Al3Sc (space group Pm-3m), interstitial I, I takes a site of Al and pushes that atom out, under 1 bar each of HI and H2, if no compound forms by PBEsol on rescaled r2SCAN geometries (remark: not checked against measurements; the small cell strains the interstitial, raising its energy) → log10 of the equilibrium concentration of dissolved I in atoms per host atom at 100 °C -76.3, log10 of the equilibrium concentration of dissolved I in atoms per host atom at 400 °C -44.5, log10 of the equilibrium concentration of dissolved I in atoms per host atom at 800 °C -29.6
adsorbed NH<sub>3</sub> on Ru(0001) with preadsorbed CH<sub>2</sub>CHCHCH<sub>2</sub> at 2.0 per nm², supercell area of 1.02 nm² by rev-vdW-DF2 (remark: this method missed its lab check on clean surfaces) → ΔE<sub>ads</sub> (negative for stable adsorption) -0.78 eV, ΔΔE_ads vs. clean surface (positive = weaker binding) 0.41 eV